Calculated properties

* monoclinic aluminum niobate (space group No. 12): r2SCAN meta-GGA (remark: doubtful: two programs disagree under PBEsol) shortest bond length from O to its first coordination sphere 1.793 Å